compound, system, theory, remark, mole fraction (at the temperature where the vapor pressure is 1 Torr)
gaseous OsC10H17 in the saturated vapor over solid Os2(C5Me5)2H4, "molecular crystal, space group P2/c, 2 formula units per primitive cell", r2SCAN+rVV10//rev-vdW-DF2, the same calculation in rev-vdW-DF2 missed its lab check on differences between like compounds; melting and decomposition are ignored; a very soft mode may overstate the entropy and pressure, 8e-22